HSE06 on r2SCAN geometries predicts that a Zn atom (bonded to 4 O; 3.42 Å from the defect) at interstitial H (charge +1; as a hydroxyl; nearest metals Ga at 2.6 Å, In at 2.8 Å, Ga at 2.9 Å, Zn at 3.0 Å and Zn at 3.4 Å) in low-density non-crystalline InGaZnO4 (mass density 4.75 g/cm³) (remark: such values missed their lab check; a learned potential made the glass; the sign means little, as η is near 1) has a ⁶⁷Zn C_Q of 7.7 MHz.